## Mg2NbB6 (P6/mmm, hexagonal)
r2SCAN meta-GGA results
electric field gradient (EFG) Vzz at magnesium nuclei: 0.14 ×10²¹ V/m²
EFG asymmetry parameter η at the Mg site: 0.00
magnitude of CQ(Mg): 0.669 MHz
Mg NQR frequency ν_NQR (highest line): 0.201 MHz
electric field gradient (EFG) Vzz at niobium nuclei: 5.25 ×10²¹ V/m²
EFG asymmetry parameter η at the Nb site: 0.00

## C2H5IN6PbS (P2_1/c, monoclinic)
r²SCAN+rVV10 results
electric field gradient (EFG) Vzz at iodine nuclei: 11.2 ×10²¹ V/m²
EFG asymmetry parameter η at the I site: 0.72
magnitude of CQ(I): 186 MHz
I NQR frequency ν_NQR (highest line): 51.5 MHz